First-principles data

formula  system  method  remark  F binding energy (positive if bound) relative to interstitial F 5.2 Å into GaN, Fermi level at the GaN VBM [eV]  E_bind(F) w.r.t. F_i 5.2 Å into GaN, positive if bound, EF = E_midgap of GaN [eV]  energy to release F into an interstitial site 5.2 Å into GaN, Fermi level at the GaN conduction-band minimum [eV]
near-interface Ga dangling bond (three N neighbours) with an extra F, SiO₂ on GaN(1-100)  0.7 Å into the GaN from interface 2  DFT-HSE06  one site in one model; the site was built around H, so may be tight; a lower structure may be missing; not checked against measurements  3.36  3.36  3.06